Formula	Space group	Case	Functional	Result
InGaAsSb	R3m	-	r2SCAN+D3(BJ)	mean density of states in a window of roughly ±0.2 eV centred on E_F 0.068 states/eV per atom
hcp Y	P63/mmc	-0.75% uniaxial strain along [11-20]	r2SCAN meta-GGA	mean density of states in a window of roughly ±0.2 eV centred on E_F 1.881 states/eV per atom; average band velocity magnitude at E_F 2.766 10⁵ m/s; strain energy E_s 0.436 meV/atom; stress along the uniaxial loading direction (positive for tension) -0.488 GPa
Nb2S2SeTe	P3m1	using the Mo2S2SeTe cell parameters	LAK	mean density of states in a window of roughly ±0.2 eV centred on E_F 1.008 states/eV per atom
beta-Pt2Si	-	P = 5 GPa	PBE+rVV10L	mean density of states in a window of roughly ±0.2 eV centred on E_F 0.212 states/eV per atom
Ba2RuSnO6	P4/mmm	+1% isotropic strain within the (001) plane	r2SCAN meta-GGA	mean density of states in a window of roughly ±0.2 eV centred on E_F 0.202 states/eV per atom
Hf2ZrTiSi4	Pm	-1.6% biaxial strain in the (010) plane	RPBE	mean density of states in a window of roughly ±0.2 eV centred on E_F 0.241 states/eV per atom
anti-CdI2-type Ta2C	-	+2% isotropic strain within the (0001) plane	LAK	mean density of states in a window of roughly ±0.2 eV centred on E_F 0.227 states/eV per atom; average band velocity magnitude at E_F 5.220 10⁵ m/s
TaWSe4	P-6m2	+1% isotropic strain within the (0001) plane	DFT-LDA	mean density of states in a window of roughly ±0.2 eV centred on E_F 0.428 states/eV per atom
HfZrSe4	R-3m	+3% isotropic strain within the (0001) plane	DFT (PBEsol)	mean density of states in a window of roughly ±0.2 eV centred on E_F 0.286 states/eV per atom; strain energy E_s 24.82 meV/atom; ⟨σ_∥⟩ (tension positive) 6.069 GPa
Ag3Al5	P4/mmm	+2% biaxial strain in the (001) plane	WC	mean density of states in a window of roughly ±0.2 eV centred on E_F 0.341 states/eV per atom
BaTiTe3	P63/mmc	-	r2SCAN meta-GGA	mean density of states in a window of roughly ±0.2 eV centred on E_F 0.394 states/eV per atom
CaSnPb2	P4/mmm	-	PBEsol+D3(BJ)	mean density of states in a window of roughly ±0.2 eV centred on E_F 0.375 states/eV per atom